Computed values

In<sub>3</sub>GaP<sub>2</sub>Sb<sub>2</sub> in Cm, P = 2 GPa / DFT-PBEsol / atomic volume 27.3 Å3/atom
Zr<sub>2</sub>S (zirconium sulfide) in P-3m1 / SevenNet-l3i5 (machine-learned potential) / E<sub>f</sub> -1.12 eV per atom
intermetallic ScNbRu<sub>4</sub> in F-43m, using the ScNbCo<sub>4</sub> cell parameters / DFT-HSE06 / frequency of the lowest Γ-point optical mode (negative values denote imaginary frequencies) -114.1 cm⁻¹
MgZnO<sub>2</sub> (magnesium zinc oxide) in P4/mmm, uniaxial strain ε = -3% along [110] / BEEF-vdW / strain energy per atom 5.257 meV per atom / longitudinal stress in uniaxial tension (+) or compression (−) -5.689 GPa